Simulation summary

crystal & symmetry & theory & bulk modulus [GPa] & experiment \\
\hline
CuNi$_8$ & No. 139 & DFT (r2SCAN) & 213 & - \\
UAsS & No. 129 & DFT (r2SCAN) & 86 & bulk modulus = 105 GPa \\
FePd12Cu3 & P4/mmm & DFT (r2SCAN) & 179 & - \\
L12 Rh$_3$Th & - & DFT (r2SCAN) & 184 & - \\